Calculated properties

When ordered Cd0.5Hg0.5S (R3m, #160) is calculated with SCAN, the theoretical direct band gap is 0.361 eV.
We ran rMS-RPBEl on Rb2Hg2SnI4 (101) (I4/mmm, #139) (6.3 Å film) and found that its theoretical direct band gap is 1.350 eV.
We ran HSE on the (010) surface of NbCoP (Pnma) (7.1 Å film) (remark: doubtful: the gap is so narrow that the bands may be crossed or inverted) and found that its theoretical direct band gap is 0.134 eV.
When Pb2Bi2S5 (P-3m1, #164) is calculated with DFT-LDA, the theoretical direct band gap is 0.697 eV.
We ran HSE on In2GaAlSe6 (C2/c, #15) and found that its theoretical direct band gap is 1.466 eV.
We ran HSE06+D3(BJ) on BiSF (Pnma) and found that its theoretical direct band gap is 2.764 eV.
We ran HSE on the (100) surface of Na2CrO4 (I-42m) (11.0 Å film) and found that its theoretical direct band gap is 4.371 eV.
We ran rev-vdW-DF2 on ordered In0.4Al0.6Sb (100) (Imm2, #44) (8.9 Å film) and found that its theoretical direct band gap is 0.874 eV.
When an isolated sheet of HgTeSe2 (C2/m, #12) (5 layers) is calculated with rVV10, the theoretical direct band gap is 0.448 eV.
When Ca2HfO4 (Pbam, #55) is calculated with HISS, the theoretical direct band gap is 6.305 eV.
We ran HISS on an isolated sheet of YBr3 (R-3, #148) (3 layers) and found that its theoretical direct band gap is 5.843 eV and its reciprocal of the direction-averaged inverse hole effective mass is 4.340 mₑ.
We ran HSE on Cd3Hg2S2Te3 (010) (Cm, #8) (6.6 Å film) and found that its theoretical direct band gap is 2.031 eV.